- otherwise H-covered Si(110), band of the Si-H stretch of SiH bonded to Ge and two Si (one mode per cell) beside the reacting site before the step PH3(g) → PH2* + H* (at two bonded surface atoms (bare Ge and bare Ge)), 1.3 nm² cell: rev-vdW-DF2 harmonic vibrational frequency 2048 cm⁻¹